Computed values

Within HSE06+D3(BJ)//r²SCAN+rVV10, a single Mo adatom on Si(100)-(2×1), with one NH2 and one H on each dimer, and every NH2 on the same side of the row (including any reaction with the surface) (remark: the same calculation in r2SCAN+rVV10 missed its lab check; may include a change of the surface itself; an atom lies within the surface; it reacts with the surface, and a lower structure may well be missing) is found to have an atomic binding energy to the surface, referenced to the atom in vacuum (positive if bound) of 3.23 eV.